{"compound": "dissociative electron attachment to gas-phase CH2CN yielding H⁻ and CHCN", "system": "parent molecule: cyanomethyl radical", "method": "r2SCAN-D4//ωB97X-D3(BJ)", "remark": "not checked against measurements", "thermochemical threshold energy at 0 K [eV]": 3.53}
{"compound": "low-cristobalite SiO2 (101) facet terminated by single silanols at 4.9/nm²", "system": "O atom (in C6H15HfO3; bonded to H and Hf; accepting an H bond from O) of the adsorbed product of the step O-Hf(OiPr)3* + H2O → O-Hf(OH)(OiPr)2* + iPrOH (earlier: Hf(OiPr)4 monomer binds at O-H and loses OiPr as iPrOH), at a coverage of 0.61/nm²", "method": "r2SCAN ΔSCF on r2SCAN+rVV10 geometries", "remark": "its lab check passed, but had no case like this; the product may have lower forms", "core-level O 1s binding energy (from the vacuum level of the adsorbate-free surface, calibrated to one measured line) [eV]": 537.61, "core-level O 1s binding-energy shift (relative to the substrate's own line) [eV]": -0.36, "initial-state part of the O 1s shift (relative to the substrate's own line) [eV]": -0.32, "final-state (screening) part of the O 1s shift (relative to the substrate's own line) [eV]": -0.04}
{"compound": "the reaction EtCpH* → (EtCp)* + H* on Ru(0001)", "system": "EtCpH: 1-ethylcyclopentadiene", "method": "r2SCAN+rVV10//rev-vdW-DF2", "remark": "the same calculation in rev-vdW-DF2 missed its lab check", "activation barrier from the adsorbed reactant [eV]": 0.31, "energy of the transition state relative to the gas-phase reactant [eV]": -2.55}
{"compound": "dissociation of adsorbed SiCl2OH into adsorbed SiCl2 and OH on Si-terminated hexagonal MoSi2(10-11)", "method": "rev-vdW-DF2", "remark": "this method missed its lab check", "activation barrier from the adsorbed reactant [eV]": 0.17}
{"compound": "polar orthorhombic (Pca21) Hf0.5Zr0.5O2 with Mg on 6.25% of the cation sites and compensating vacancies on 3.12% of the O sites", "system": "(111) film at +2% biaxial strain, one quasi-random Hf15Zr15Mg2O62 cell", "method": "LDA", "remark": "not checked against measurements", "mean static permittivity (at fixed strain)": 26.3, "static permittivity normal to the film (at fixed strain)": 26.6, "mean optical permittivity": 5.17, "static permittivity along the long axis a (at fixed strain)": 21.8, "static permittivity along b (at fixed strain)": 27.0, "static permittivity along the polar axis c (at fixed strain)": 30.2}
{"compound": "electron-attachment-induced fragmentation of vapor-phase MnOBr into MnO⁻ and neutral Br", "method": "B2GP-PLYP-D3(BJ)//ωB97X-D3(BJ)", "remark": "not checked against measurements; spin-contaminated", "thermochemical threshold energy at 0 K [eV]": 1.83}
{"compound": "lanthanum-doped Al0.75Sc0.25N, hexagonal BN-like polymorph with planarity enforced, 16.7% cation-site doping", "system": "wz (0001) in-plane lattice, ε_∥ = -1%, 1 SQS, Al28Sc12La8N48", "method": "LDA", "remark": "not checked against measurements", "energy relative to the wurtzite film [meV per formula unit]": 323.7}
{"compound": "gas-phase dissociative electron attachment e⁻ + MoO2(NEt2) → MoO(NEt2) + O⁻", "method": "B2GP-PLYP-D3(BJ)//ωB97X-D3(BJ)", "remark": "not checked against measurements", "thermochemical threshold energy at 0 K [eV]": 5.49}
{"compound": "the gas-phase dissociative ionization e⁻ + MoO2S → MoO2 + S⁺ + 2 e⁻", "method": "PBE0-D3(BJ)//ωB97X-D3(BJ)", "remark": "not checked against measurements", "thermochemical threshold energy at 0 K [eV]": 14.54}
{"compound": "gaseous Hf(NEtMe)", "system": "name: (ethylmethylamido)hafnium", "method": "ωB97M-V//ωB97X-D3(BJ)", "Hf 5d share of the orbital emptied by vertical ionization [%]": 89, "share of the orbital emptied by vertical ionization that lies outside the free atoms' occupied shells [%]": 9, "root-mean-square radius of the orbital emptied by vertical ionization [Å]": 1.4}
{"compound": "a 5-atom In cluster on Mo(110)", "system": "lowest form found, unreacted with the surface", "method": "RPBE", "remark": "the same calculation in r2SCAN+rVV10 missed its lab check; a larger cell may hold a lower, longer shape", "binding energy per atom against isolated adatoms (positive if bound) [eV]": 0.13, "energy to detach one atom as an isolated adatom [eV]": 0.14, "binding energy per atom against free atoms (positive if bound) [eV]": 2.70, "energy to split into adsorbed clusters of 3 and 2 atoms [eV]": 0.22}
{"compound": "loss of one I atom from adsorbed SiCl2I to the surface, forming SiCl2* and I*, on Si-terminated Mo3Si(110)", "method": "harmonic transition-state theory on RPBE//rev-vdW-DF2", "log10 of the forward rate constant in s⁻¹ (200 °C)": 11.4, "log10 of the forward rate constant in s⁻¹ (300 °C)": 11.6, "log10 of the forward rate constant in s⁻¹ (400 °C)": 11.7, "log10 of the backward rate constant in s⁻¹ (300 °C, per site at unit coverages)": 11.1}